cubic perovskite rubidium calcium fluoride was studied in r²SCAN, where its G-modulus equals 30 GPa and its E-modulus equals 76 GPa. Experiment gives it a shear modulus of 27.28 GPa (cubic perovskite, 298 K, Hill average of measured single-crystal elastic constants, ultrasonic pulse).
Cs2Li2Ge4Ta2O15 (R32) was studied in r²SCAN, where its computed band gap E$_{g}$ equals 3.9 eV.
Within r²SCAN, CrZr$_{2}$V$_{2}$O$_{12}$ (chromium zirconium vanadium oxide) (Pbcn, orthorhombic) is found to have a ρ of 3.01 g/cm³, an energy relative to competing phases of -5 meV/atom and an E$_{coh}$ per atom of 6.20 eV/atom.
Ga$_{2}$Ti$_{5}$N$_{3}$ (gallium titanium nitride) (R-3m, rhombohedral) was studied in r²SCAN, where its ΔH$_{f}$ equals -1.4 eV/atom.
MgSnP$_{2}$ (magnesium tin phosphide) (I-42d, tetragonal) was studied in r²SCAN, where its G-modulus equals 29 GPa and its E-modulus equals 76 GPa.
CdSmRaPSe$_{2}$ (Pnma, orthorhombic) was studied in r2SCAN+rVV10, where its ΔH$_{f}$ equals -1.5 eV/atom.
The (110) facet of D022 tantalum trialuminide was studied in r²SCAN, where its surface energy σ equals 2.0 J/m².
Within r2SCAN+rVV10, YScRh$_{2}$Te$_{2}$ (yttrium scandium rhodium telluride) (Pmn2$_{1}$, orthorhombic) is found to have a cell volume per atom of 20 Å³/atom.
Within r2SCAN+rVV10, AlZr$_{2}$CsSiTe$_{2}$ (I-4m2, tetragonal) is found to have an average surface energy γ$_{avg}$ of the Wulff particle of 0.65 J/m², a dominant facet family's share of the equilibrium crystal shape (ECS) area of 52 %, a flatness of the Wulff polyhedron of 2.41, a degree of elongation of the equilibrium particle shape of 1, an equilibrium morphology sphericity of 0.81 and a formation energy of a 5-nanometer particle of -0.738 eV/atom.
Within r²SCAN, ThScAl (I4/mmm) is found to have a magnetization M of 0.0 μ_B/atom.
Within r²SCAN, Ti$_{3}$VC$_{4}$ (titanium vanadium carbide) (Pm-3m, cubic) is found to have a ΔH$_{f}$ of -0.9 eV/atom.
Cd$_{2}$Zn$_{3}$I$_{8}$ (cadmium zinc iodide) (P2$_{1}$/m, monoclinic) was studied in r2SCAN+rVV10, where its cell volume per atom equals 36 Å³/atom.
Within r2SCAN, of the electrons alone, at long wavelengths, defect chalcopyrite zinc thiogallate is found to have an optical refractive index of 2.345 and a birefringence δ of 0.022.
Within r2SCAN+U, Mg4Fe7V(SO4)8F8 (P-1) is found to have a B$_{0}$ of 70 GPa.
Within r2SCAN+rVV10, the (311) surface of Cs2NaInCl6 (Fm-3m) is found to have a surface energy σ of 0.4 J/m².
The (10-1) facet of intermetallic Rh$_{3}$Bi$_{4}$ (C2/m, monoclinic) was studied in r²SCAN, where its surface energy σ equals 0.7 J/m².
fluorite-type cobalt disilicide (Fm-3m, cubic) was studied in OFR2, where its magnetization M equals 0.0 μ_B/atom.
Mg12Zn3TcTe16 (I-43m) was studied in r2SCAN+rVV10, where its lowest zone-center optical phonon frequency equals 38 cm^-1.
Within RPBE, Nb$_{4}$WO$_{13}$ (niobium tungsten oxide) (P1, triclinic) (compare: mixture) is found to have a RPBE equilibrium volume of 12.98 Å³/atom and a RPBE formation energy of -2.343 eV/atom.
intermetallic Ti$_{2}$BeZn (Fm-3m, cubic) was studied in r²SCAN, where its ΔH$_{f}$ equals -0.2 eV/atom.
Within r2SCAN+rVV10, KBiTe2 (R-3m) is found to have a G-modulus of 18 GPa and an E-modulus of 44 GPa.
intermetallic Ba$_{2}$SrLa$_{5}$Ga$_{12}$ (R-3m, rhombohedral) was studied in r2SCAN+rVV10, with faces that a learned potential relaxed and DFT didn't, where its 5 nm particle formation energy from slabs optimized with a machine learning potential rather than DFT equals -0.521 eV/atom.
Within DD-r2SCANH with spin-orbit coupling, AlSr$_{3}$LiSb$_{2}$Se$_{2}$ (P2/m, monoclinic) is found to have a minimum direct energy gap less the fundamental gap with the dielectric-dependent hybrid DD-r²SCANH of 0.07 eV.
Within r²SCAN, intermetallic BaPtSn$_{2}$ (Cmcm, orthorhombic) is found to have a ρ of 8.58 g/cm³, an energy relative to competing phases of -1 meV/atom, an E$_{coh}$ per atom of 4.38 eV/atom and a DOS at the Fermi level of 0.37 per eV per atom.
C$_{51}$O (R3, rhombohedral) was studied in HSEsol, where its magnetization M equals 0.0 μ_B/atom.
calcite LuBO3 (R-3c) was studied in r²SCAN, where its G-modulus equals 70 GPa and its E-modulus equals 184 GPa.
SrCaZn$_{2}$O$_{4}$ (strontium calcium zinc oxide) (P2$_{1}$/m, monoclinic) was studied in r²SCAN, where its ρ equals 5.20 g/cm³, its energy relative to competing phases equals 26 meV/atom and its E$_{coh}$ per atom equals 4.62 eV/atom.
Within r²SCAN, intermetallic Sc$_{5}$Ir$_{2}$Ga$_{5}$ (Immm, orthorhombic) is found to have a ΔH$_{f}$ of -0.8 eV/atom.
The (11-20) facet of intermetallic K$_{2}$Hg (P6$_{3}$/mmc, hexagonal) was studied in r2SCAN+rVV10, where its work function φ equals 2.2 eV.
CsLaRu$_{4}$As$_{4}$ (cesium lanthanum ruthenium arsenide) (Cmmm, orthorhombic) was studied in r²SCAN, where its magnetization M equals 0.0 μ_B/atom.
Hf$_{9}$Si$_{8}$N$_{16}$ (P6$_{3}$/mcm, hexagonal) was studied in r²SCAN, where its ρ equals 8.30 g/cm³, its energy relative to competing phases equals 120 meV/atom, its E$_{coh}$ per atom equals 6.60 eV/atom and its DOS at the Fermi level equals 0.08 per eV per atom.
Within HSE, intermetallic SrPt (Fm-3m, cubic) is found to have a computed min. direct gap of 0.41 eV and a computed band gap in the presence of spin-orbit coupling of 0.24 eV.